Crystal; Space group; Functional; Result
orthorhombic PdPt₅Y₂; Pbam; DFT (r2SCAN); "ε″ (interband, 0.5 eV) 26; ε″ (interband, 0.75 eV) 15; ε″ (interband, 1 eV) 10; ε″ (interband, 1.25 eV) 11; ε″ (interband, 1.5 eV) 21; ε″ (interband, 2 eV) 23"
LaAuGa; Imm2; DFT (r2SCAN); "ε″ (interband, 3 eV) 10; ε″ (interband, 5 eV) 7.8"
monoclinic Co₂Zr₅; C2/c; DFT (r2SCAN); "ε″ (interband, 0.5 eV) 80; ε″ (interband, 0.75 eV) 54; ε″ (interband, 1 eV) 45; ε″ (interband, 1.25 eV) 38; ε″ (interband, 1.5 eV) 31; ε″ (interband, 2 eV) 25"
orthorhombic In₂PdPt₂ZnZr₃; Amm2; DFT (r2SCAN); "ε″ (interband, 3 eV) 15; ε″ (interband, 5 eV) 11"
monoclinic NbTa₆W₂; C2/m; DFT (r2SCAN); "ε″ (interband, 3 eV) 17; ε″ (interband, 5 eV) 18"
HfCuAu2; Pmmn; DFT (r2SCAN); "ε″ (interband, 0.5 eV) 66; ε″ (interband, 0.75 eV) 34; ε″ (interband, 1 eV) 24; ε″ (interband, 1.25 eV) 25; ε″ (interband, 1.5 eV) 19; ε″ (interband, 2 eV) 15"
tetragonal AsLaNNi; P4/nmm; DFT (r2SCAN); "ε″ (interband, 3 eV) 11; ε″ (interband, 5 eV) 7.5"
CsHgPo; Immm; r2SCAN+rVV10; "ε″ (interband, 3 eV) 8.0; ε″ (interband, 5 eV) 3.6"
rhombohedral Au₃Ir₃La₈N; R3̄m; DFT (r2SCAN); "ε″ (interband, 3 eV) 11; ε″ (interband, 5 eV) 7.7"
TiPdPt2; P4/mmm; DFT (r2SCAN); "ε″ (interband, 0.5 eV) 12; ε″ (interband, 0.75 eV) 17; ε″ (interband, 1 eV) 35; ε″ (interband, 1.25 eV) 39; ε″ (interband, 1.5 eV) 35; ε″ (interband, 2 eV) 44"
hexagonal B₄HfV; P6/mmm; DFT (r2SCAN); "ε″ (interband, 3 eV) 13; ε″ (interband, 5 eV) 8.6"
La3Rh2Cu2Si4; Immm; DFT (r2SCAN); "ε″ (interband, 3 eV) 11; ε″ (interband, 5 eV) 7.7"
cubic MoNbVW; F4̄3m; DFT (r2SCAN); "ε″ (interband, 3 eV) 19; ε″ (interband, 5 eV) 20"
Ba2MgPd4Bi3; P-4m2; r2SCAN+rVV10; "ε″ (interband, 3 eV) 8.3; ε″ (interband, 5 eV) 6.0"
monoclinic Ca₂In₃Si₂; C2/m; DFT (r2SCAN); "ε″ (interband, 3 eV) 13; ε″ (interband, 5 eV) 5.3"
tetragonal Lu₂Ru₃Si₅; P4/mnc; DFT (r2SCAN); "ε″ (interband, 0.5 eV) 31; ε″ (interband, 0.75 eV) 26; ε″ (interband, 1 eV) 17; ε″ (interband, 1.25 eV) 18; ε″ (interband, 1.5 eV) 15; ε″ (interband, 2 eV) 18"
monoclinic CuSe₂Te; Cm; r2SCAN+rVV10; "ε″ (interband, 0.5 eV) 13; ε″ (interband, 0.75 eV) 12; ε″ (interband, 1 eV) 12; ε″ (interband, 1.25 eV) 10; ε″ (interband, 1.5 eV) 13; ε″ (interband, 2 eV) 13"
tetragonal In₃PdRh₂; P4/mmm; DFT (r2SCAN); "ε″ (interband, 0.5 eV) 53; ε″ (interband, 0.75 eV) 42; ε″ (interband, 1 eV) 21; ε″ (interband, 1.25 eV) 14; ε″ (interband, 1.5 eV) 12; ε″ (interband, 2 eV) 11"
Sn3Te2S; C2/c; r2SCAN+rVV10; "ε″ (interband, 3 eV) 19; ε″ (interband, 5 eV) 4.0"
tetragonal Fe₂HfSc; P4/mmm; DFT (r2SCAN); "ε″ (interband, 3 eV) 15; ε″ (interband, 5 eV) 10"
orthorhombic As₂Co₂Hf₇; Imm2; DFT (r2SCAN); "ε″ (interband, 3 eV) 15; ε″ (interband, 5 eV) 9.7"
Zr2MnPd; P4/mmm; DFT (r2SCAN); "ε″ (interband, 0.5 eV) 53; ε″ (interband, 0.75 eV) 35; ε″ (interband, 1 eV) 32; ε″ (interband, 1.25 eV) 26; ε″ (interband, 1.5 eV) 27; ε″ (interband, 2 eV) 19"
Cu3Te2; P-421m; DFT (r2SCAN); "ε″ (interband, 0.5 eV) 15; ε″ (interband, 0.75 eV) 18; ε″ (interband, 1 eV) 18; ε″ (interband, 1.25 eV) 13; ε″ (interband, 1.5 eV) 7.2; ε″ (interband, 2 eV) 3.9"
tetragonal Ga₇La₂Rh; P4̄m2; DFT (r2SCAN); "ε″ (interband, 3 eV) 15; ε″ (interband, 5 eV) 8.3"